DFT results

According to GGA-PBEsol, Y2Pd12BiSb (I4/mmm) has a theoretical VBM–CBM gap of 0.00 eV.

At the GGA-PBEsol level, ordered Sc0.75In0.25N (C2/c) (biaxial ε_∥ = -1.5%, (001) plane) shows a hole eff. mass (directional harmonic avg.) of 0.597 m_0, a strain energy per atom of 7.948 meV per atom and a mean in-plane normal stress in the tension-positive convention of -7.269 GPa.

According to LAK, Pt3S2Se2Te2 (P3m1) (uniaxially strained by +3% along [11-20], zero transverse strain) (remark: doubtful: the k-mesh, or the interpolation on it, may be too coarse) has a density of states within about 0.2 eV of the Fermi energy of 0.199 states/eV per atom.

According to PET-OMAD-S (machine-learned potential), Mg4In4Al (Cm) has a VRH shear modulus G of 8.47 GPa, an E_VRH of 23.89 GPa, a VRH Poisson's ratio of 0.410, a v_L (polycrystal) of 3.387 km s⁻¹, a S-wave velocity of the polycrystalline material of 1.322 km s⁻¹ and a Debye characteristic temperature from elastic data of 158.7 K.

According to MACE-MPA-0 (machine-learned potential), ZrAg5 (P4/mmm) has a single-crystal elastic constant C44 of 47.35 GPa, a VRH Poisson's ratio of 0.369, a v_L (polycrystal) of 3.570 km s⁻¹, a S-wave velocity of the polycrystalline material of 1.625 km s⁻¹ and a Debye characteristic temperature from elastic data of 205.2 K.

According to MACE-MPA-0 (machine-learned potential), ordered VW0.5Mo0.5S4 (Imm2) (remark: doubtful: it includes the strain energy of another functional's geometry) has a formation energy per atom of -0.83 eV per atom.

At the GGA-PBEsol level, Zn5HgSe6 (P1) shows a lowest photon energy hν with α ≥ 10 μm⁻¹ of 2.120 eV, an optical reflectance for 589 nm light of 37.14 %, a n(589 nm) of 4.069, an optical constant k at λ = 589 nm of 0.446, a n(193 nm) of 1.557 and an optical constant k at λ = 193 nm of 2.251.

According to WC, Fe2In3 (P-3m1) (biaxial ε_∥ = +2%, (0001) plane) has a density of states within about 0.2 eV of the Fermi energy of 0.429 states/eV per atom, a spin polarization near E_F of -41.50 %, a maximum site-projected spin moment of 2.380 μB, a strain energy per atom of 9.369 meV per atom and a mean in-plane normal stress in the tension-positive convention of 3.949 GPa.

At the mTASK level, CsO2Cl (Cmcm) (biaxial ε_∥ = -3%, (100) plane) shows a hole eff. mass (directional harmonic avg.) of 2.873 m_0.

According to GGA-PBEsol, FeCo2Ge (P4/mmm) has a lattice parameter along the a axis of 3.930 Å, a unit cell dimension c of 2.929 Å, a volumetric mass density of 9.044 g/cc, a ⟨d_NN⟩ of 2.451 Å, a minimum first-shell distance around Ge of 2.451 Å and a largest Ge–ligand distance in the first coordination shell of 2.451 Å.

At the HSE03 level, Zr2IrPt3Si4 (P-4m2) shows a theoretical VBM–CBM gap of 0.00 eV.

At the evGW0@r²SCAN level, TiAs2O6F2 (P-3m1) shows a theoretical min. direct gap of 5.392 eV.

According to LAK, GaAs (gallium arsenide) (Cmcm) has a theoretical VBM–CBM gap of 0.00 eV. Experimentally, GaAs (zincblende, F-43m) has a band gap of 1.43 eV.

At the PBEsol+DMFT level, Fe5Te8 (C2/m) (lattice parameters set to V5Te8 values) shows a long-time d-shell moment in the paramagnet (maximum over sites) of 2.018 μB, a largest instantaneous d-shell magnetic moment of 2.402 μB and an effective mass enhancement of 2.767.

At the PBEsol+DMFT level, V5S4Se6 (P3m1) shows a long-time d-shell moment in the paramagnet (maximum over sites) of 0.487 μB, a largest instantaneous d-shell magnetic moment of 1.892 μB and an effective mass enhancement of 1.464.

At the PET-OMat-S (machine-learned potential) level, NbCo7 (Fm-3m) shows a bulk modulus of 171 GPa.

According to r²SCAN+D3(BJ), ZrSe2 (zirconium diselenide) (R-3m) (lattice parameters set to SnSe2 values) has a theoretical VBM–CBM gap of 0.67 eV. As measured, unstrained ZrSe2 (P-3m1) has an optical gap of 1.2 eV (nominal composition, actually Se-deficient, optical measurements).

According to r²SCAN+rVV10, Ni2PdCuIn8 (P422) has a volume per atom of 18.8 Å³ per atom.

At the BEEF-vdW level, Na3VTe4 (R3m) shows a VRH shear modulus G of 6.14 GPa, an E_VRH of 16.68 GPa, a single-crystal elastic constant C11 of 27.68 GPa, a single-crystal elastic constant C12 of 15.48 GPa and a single-crystal elastic constant C13 of 16.31 GPa.

At the GLLB-SC level, ordered CaSn0.5Si0.5P2 (I-4) (lattice parameters set to Cd2SnSiP4 values) (remark: doubtful) shows a hole eff. mass (directional harmonic avg.) of 1.849 m_0.

At the HSEsol level, C2H7NS (Cc) (external pressure of 1.5 GPa) shows a theoretical VBM–CBM gap of 4.89 eV.

According to r²SCAN-L, MgY2GaO (P4/mmm) has a volume per atom of 18.9 Å³ per atom.

According to GGA-PBEsol, Ca2N2S (C2/c) (external pressure of 8 GPa) has a density of states within about 0.2 eV of the Fermi energy of 0.502 states/eV per atom.

According to ωB97X, HfGeN2O (Cc) (-1.5% biaxial strain in the (001) plane) has a theoretical VBM–CBM gap of 9.29 eV.